Computed values

compound & case & method & remark & shortest Cl(adsorbate)-W(surface) bond length [Å] \\
\hline
Si(nPr)Cl3 adsorbed on bare W(110) & coverage 0.88 per nm², intact & rev-vdW-DF2 & at best metastable, as a reacted form is lower in r2SCAN+rVV10 & 2.72 \\